| compound | symmetry | case | functional | remark | formation energy [eV] |
|---|---|---|---|---|---|
| NbMn<sub>2</sub> Laves phase | - | neutral Nb vacancy (V<sub>Nb</sub>), 36-atom cell, Nb-rich | PET-OMat-S (machine-learned potential) | - | 3.11 |
| ordered Ge<sub>0.625</sub>Si<sub>0.375</sub> | Amm2 | neutral native Si interstitial (Si<sub>i</sub>), 48-atom cell, Ge-rich | DFT (PBEsol) | doubtful: this method may have relaxed the cell to another structure than the given one | 3.20 |
| Hf4BC3 | Pm-3m | neutral Hf vacancy (next to 6 C), 32-atom cell, from the pure elements | AM05 | doubtful: it includes the strain energy of another functional's geometry | 10.05 |
| CaY<sub>3</sub>Pt<sub>8</sub> | P3m1 | neutral Y vacancy (V<sub>Y</sub>) (next to 12 Pt and 4 Y), 36-atom cell, from the pure elements | hybrid DFT (HSE06) | doubtful: it includes the strain energy of another functional's geometry | 2.47 |
| Nb<sub>3</sub>W<sub>3</sub>Mo | Cm | neutral Mo antisite on the Nb site (Mo<sub>Nb</sub>) (site 2 of 3), 28-atom cell, from the pure elements | DFT (r2SCAN) | - | -0.12 |
| ordered InP<sub>0.875</sub>As<sub>0.125</sub> | Pmmm | neutral As antisite on the In site (As<sub>In</sub>) (site 3 of 4), 32-atom cell, from the pure elements | DFT (PBEsol) | - | 0.30 |
| ordered Ga<sub>0.875</sub>Al<sub>0.125</sub>As | Cm | neutral As vacancy (V<sub>As</sub>) (site 8 of 8), 48-atom cell, from the pure elements | PET-OMat-S (machine-learned potential) | - | 2.90 |
| La2Pt4AlGe3 | P-4m2 | neutral Pt vacancy (site 2 of 3), 30-atom cell, from the pure elements | hybrid DFT (HSE06) | doubtful: it includes the strain energy of another functional's geometry | 1.71 |
| Ti<sub>2</sub>VCN<sub>2</sub> | I4mm | neutral C vacancy (Vac<sub>C</sub>), 30-atom cell, from the pure elements | DFT (r2SCAN) | - | 1.05 |
| In7P3As3Sb | Imm2 | neutral Sb-on-P antisite (site 2 of 3), 28-atom cell, from the pure elements | DFT (PBEsol) | - | 0.43 |
| KLaFe2O6 | P4/mmm | neutral La vacancy, 40-atom cell, from the pure elements | DFT (r2SCAN) | - | 12.80 |
| VCdI<sub>4</sub> | - | neutral vanadium antisite on the I site (next to 1 Cd and 2 V) in a sheet, 36-atom cell, from the pure elements | DFT (r2SCAN) | doubtful: the run may have ended in a false, metastable or unconverged electronic or spin state | 5.10 |
| Ir<sub>2</sub>ZnGa | P4/mmm | neutral Ga vacancy (V<sub>Ga</sub>), 32-atom cell, from the pure elements | DFT (r2SCAN) | doubtful | 3.12 |
| Ti<sub>4</sub>Al<sub>5</sub> | I4/mmm | neutral Al vacancy (V<sub>Al</sub>) (next to 6 Al and 6 Ti), 27-atom cell, Al-rich | DFT (r2SCAN) | - | 2.21 |
| Sc<sub>4</sub>P<sub>3</sub>Te | P6<sub>3</sub>/mmc | neutral Sc vacancy (V<sub>Sc</sub>) (3-fold site), 48-atom cell, from the pure elements | DFT (r2SCAN) | doubtful | 3.83 |
| potassium difluorophosphate (KPO<sub>2</sub>F<sub>2</sub>) | Pnma | neutral native O interstitial (O<sub>i</sub>), 24-atom cell, from the pure elements | DFT (r2SCAN) | - | 1.97 |